Calculated properties

We ran r2SCAN+rVV10 on a C atom (in CH3Cl2HfO; bonded to 3 H and O) of the adsorbed product of the step O-HfCl3* + MeOH → O-HfCl2(OMe)* + HCl (earlier: HfCl4 binds at O-H and loses Cl as HCl) on α-cristobalite SiO2(101) with 4.9 Q³ silanols/nm² (adsorbed at a surface density of 0.61 × 10¹⁴ per cm²) (remark: the product may have lower forms) and found that its d_C-H is 1.09 Å, its d_C-O is 1.42 Å and its z coordinate relative to the highest non-hydrogen atom of the slab without adsorbate is 1.3 Å.
We ran r2SCAN+rVV10 on a C atom (bonded to 2 H, O and C; one of 4 alike) of intact adsorbed Si(OEt)4 on Ru(0001), with a quarter layer of O in hcp hollows (2×2) (coverage 0.99 per nm²) and found that its d_C-H is 1.09 Å, its d_C-O is 1.47 Å, its length of the C–C bond is 1.51 Å and its z coordinate relative to the highest non-hydrogen atom of the slab without adsorbate is 1.9 Å.
We ran r2SCAN+rVV10 on a C atom (in C4H10O3P; bonded to 2 H, C and P) of reacted BuPO3H2 (split into C4H10O3P (on Zr) and H (on O)) on hydroxylated monoclinic ZrO2(-111) surface (4.5 bridging OH/nm²) (adsorbed at a surface density of 0.75 × 10¹⁴ per cm²) (remark: other products may be lower) and found that its d_C-H is 1.09 Å, its length of the C–C bond is 1.53 Å, its d_C-P is 1.79 Å and its z coordinate relative to the highest non-hydrogen atom of the slab without adsorbate is 2.8 Å.
When a C atom (in C3H6O2; bonded to 2 H and 2 C) of reacted EtCOOH (inserted into a surface Si-Si bond) on 2×1-reconstructed Si(100) slab with both atoms of every dimer singly Cl-terminated (adsorbed at a surface density of 0.85 × 10¹⁴ per cm²) is calculated with r2SCAN+rVV10 (remark: other products may be lower), the d_C-H is 1.09 Å, the min. C-C bond distance is 1.52 Å, the longest C–C bond is 1.53 Å and the z coordinate relative to the highest non-hydrogen atom of the slab without adsorbate is 0.9 Å.
When a C atom (in C6H6N; bonded to H and 2 C, and to W of the surface; C-C 1.46 to 1.47 Å, C-surface W 2.18 Å; one of 3 alike) of the adsorbed product of the step aniline → NHPh* + H* (aniline dissociates at a bond to H) on pristine tungsten (110) substrate (adsorbed at a surface density of 0.88 × 10¹⁴ per cm²) is calculated with r2SCAN+rVV10 (remark: the product may have lower forms), the d_C-H is 1.08 Å and the z coordinate relative to the highest non-hydrogen atom of the slab without adsorbate is 2.3 Å.
When a C atom (in C2H5; bonded to 2 H and C, and to 2 Mo of the surface) of reacted AlEt3 (split into C4H10Al (on O) and C2H5 (on Mo)) on O-covered Mo(110) (0.50 ML, threefold sites, 2×1) (adsorbed at a surface density of 0.89 × 10¹⁴ per cm²) is calculated with r2SCAN+rVV10 (remark: other products may be lower), the d_C-H is 1.10 Å, the length of the C–C bond is 1.52 Å, the shortest adsorbate–surface C–Mo distance is 2.28 Å, the d_max(C–Mo) to the surface is 2.44 Å and the z coordinate relative to the highest non-hydrogen atom of the slab without adsorbate is 0.9 Å.
We ran r2SCAN+rVV10 on a C atom (bonded to 3 H and Al; C-Al 1.96 Å) of intact adsorbed AlMe3 on amorphous HfO2 surface with OH at an areal density of 6.7 nm⁻² (adsorbed at a surface density of 0.84 × 10¹⁴ per cm²) (remark: one small patch, and a learned potential made the glass; a bond of the surface opens) and found that its d_C-H is 1.09 Å and its z coordinate relative to the highest non-hydrogen atom of the slab without adsorbate is 3.0 Å.
We ran r2SCAN+rVV10 on a C atom (bonded to H and 2 C; the higher in binding energy of 2 such) of gaseous pyridine (isolated, in vacuum) and found that its d_C-H is 1.08 Å and its length of the C–C bond is 1.39 Å.
We ran r2SCAN+rVV10 on a C atom (in C2H5O; bonded to 3 H and C) of reacted Si(OEt)4 (split into C6H15O3Si (on Ir and O) and C2H5O (on Ir)) on O-covered Ir(111) (0.25 ML, fcc sites, 2×2) (adsorbed at a surface density of 0.98 × 10¹⁴ per cm²) (remark: other products may be lower) and found that its d_C-H is 1.09 Å, its length of the C–C bond is 1.52 Å and its z coordinate relative to the highest non-hydrogen atom of the slab without adsorbate is 2.2 Å.
When a C atom (bonded to H and 2 C; one of 2 alike) of intact adsorbed pyrrole on (111)-oriented CoSi2 with a bare surface ending in the atomic planes Si, Co, Si (adsorbed at a surface density of 0.91 × 10¹⁴ per cm²) is calculated with r2SCAN+rVV10, the d_C-H is 1.08 Å, the min. C-C bond distance is 1.38 Å, the longest C–C bond is 1.40 Å and the z coordinate relative to the highest non-hydrogen atom of the slab without adsorbate is 3.2 Å.
We ran r2SCAN+rVV10 on a C atom (in C2H6Al; bonded to 3 H and Al) of reacted AlMe2Cl (split into C2H6Al (on Al and O) and Cl (on Al)) on bare amorphous Al2O3 (coverage 0.90 per nm²) (remark: one small patch, and a learned potential made the glass; other products may be lower) and found that its d_C-H is 1.09 Å, its d_C-Al is 1.93 Å and its z coordinate relative to the highest non-hydrogen atom of the slab without adsorbate is 2.8 Å.
When a C atom (bonded to 2 H, C and Al; one of 2 alike) of intact adsorbed AlEt3 on clean C54-TiSi2(001) slab (adsorbed at a surface density of 0.64 × 10¹⁴ per cm²) is calculated with r2SCAN+rVV10 (remark: the thin slab distorts; the surface is metastable, as it has a lower form), the d_C-H is 1.10 Å, the length of the C–C bond is 1.54 Å, the d_C-Al is 2.00 Å and the z coordinate relative to the highest non-hydrogen atom of the slab without adsorbate is 3.2 Å.
When the H–C complex (H_i–C_As) in ZB gallium monoarsenide (0 charge state, C_3v configuration) is calculated with PBEsol at r2SCAN's lattice, the d(C–H) at the defect (64-atom host supercell, 1 k-point) is 1.121 Å.
When a C atom (bonded to 3 H and N; one of 2 alike) of intact adsorbed HNMe2 on amorphous InGaZnO4 surface with OH at an areal density of 6.9 nm⁻² (adsorbed at a surface density of 0.86 × 10¹⁴ per cm²) is calculated with r2SCAN+rVV10 (remark: one small patch, and a learned potential made the glass; the surface is metastable, as it has a lower form), the d_C-H is 1.09 Å, the d_C-N is 1.47 Å and the z coordinate relative to the highest non-hydrogen atom of the slab without adsorbate is 0.2 Å.
When a C atom (bonded to 3 H and C; C-C 1.49 Å) of gaseous acetylacetone (enol) (Hacac) (isolated, in vacuum) is calculated with r2SCAN+rVV10, the d_C-H is 1.09 Å.
We ran r2SCAN+rVV10 on a C atom (in C6H5CoO; bonded to H, 2 C and Co; one of 5 alike) of the adsorbed product of the step CoCp(CO)2 → Co(C5H5)(CO)* + CO* on pristine rhodium (111) substrate (adsorbed at a surface density of 1.01 × 10¹⁴ per cm²) (remark: the product may have lower forms) and found that its d_C-H is 1.08 Å, its length of the C–C bond is 1.42 Å, its d_C-Co is 2.05 Å and its z coordinate relative to the highest non-hydrogen atom of the slab without adsorbate is 4.0 Å.
We ran r2SCAN+rVV10 on a C atom (bonded to H and 2 C, and to Ru of the surface; one of 3 alike) of intact adsorbed pyridine on bare RuAl(110) surface (adsorbed at a surface density of 1.00 × 10¹⁴ per cm²) and found that its d_C-H is 1.09 Å, its min. C-C bond distance is 1.43 Å, its longest C–C bond is 1.46 Å, its d(C–Ru_surf) is 2.18 Å and its z coordinate relative to the highest non-hydrogen atom of the slab without adsorbate is 2.2 Å.
When a C atom (in C2H3O2; bonded to 3 H and C) of reacted acetic acid (split into C2H3O2 (on Ga) and H (on N)) on bare GaN(10-10) surface (adsorbed at a surface density of 1.01 × 10¹⁴ per cm²) is calculated with r2SCAN+rVV10 (remark: other products may be lower), the d_C-H is 1.09 Å, the length of the C–C bond is 1.49 Å and the z coordinate relative to the highest non-hydrogen atom of the slab without adsorbate is 3.5 Å.
When a C atom (bonded to H and 2 C) of intact adsorbed acetylacetone (enol) on pristine aluminum (111) substrate (adsorbed at a surface density of 0.91 × 10¹⁴ per cm²) is calculated with r2SCAN+rVV10, the d_C-H is 1.08 Å, the min. C-C bond distance is 1.35 Å, the longest C–C bond is 1.48 Å and the z coordinate relative to the highest non-hydrogen atom of the slab without adsorbate is 3.1 Å.
When a C atom (in C5H7O2; bonded to 3 H and C; one of 2 alike) of reacted acetylacetone (enol) (split into C5H7O2 (on Zn) and H (on O)) on hydroxylated wurtzite ZnO(0001), with 5.6 bridging OH per nm² (coverage 0.92 per nm²) is calculated with r2SCAN+rVV10 (remark: the slab has an unscreened polarization field; other products may be lower), the d_C-H is 1.09 Å, the length of the C–C bond is 1.51 Å and the z coordinate relative to the highest non-hydrogen atom of the slab without adsorbate is 2.1 Å.